AFQMC on cohesion (with the RPA's size correction) predicts that NaLiCdO₂ (P3m1) has a cohesive energy by AFQMC of 3.36 eV per atom and a share of the cohesive energy that comes from correlation of 45 %.

AFQMC on cohesion (with the RPA's size correction) gives NaGe₂N₃ (Cmc2₁) a cohesive energy by AFQMC of 4.30 eV per atom and a share of the cohesive energy that comes from correlation of 49.5 %.

AFQMC on cohesion (with the RPA's size correction) predicts that KGeON (Pca21) has a cohesive energy by AFQMC of 4.312 eV per atom and a share of the cohesive energy that comes from correlation of 45 %.

AFQMC on cohesion (with the RPA's size correction) gives β-platinum(IV) oxide a cohesive energy by AFQMC of 4.39 eV per atom and a share of the cohesive energy that comes from correlation of 69 %.

AFQMC on cohesion (with the RPA's size correction) predicts that tetragonal AGS has a cohesive energy by AFQMC of 3.622 eV per atom and a share of the cohesive energy that comes from correlation of 43 %.

AFQMC on cohesion (with the RPA's size correction) predicts that Sr₃CaCl₄F₄ (P4mm) has a cohesive energy by AFQMC of 4.88 eV per atom and a share of the cohesive energy that comes from correlation of 23 %.

AFQMC on cohesion (with the RPA's size correction) gives MgMoN₂ (P6₃/mmc) a cohesive energy by AFQMC of 5.53 eV per atom and a share of the cohesive energy that comes from correlation of 66 %.

AFQMC on cohesion (with the RPA's size correction) gives BaSn₃S₄ (R3̄m) a cohesive energy by AFQMC of 3.99 eV per atom and a share of the cohesive energy that comes from correlation of 51 %.